DFT (r2SCAN) run on La9 Ni38 (space group R-3m) finished: bulk modulus = 121 GPa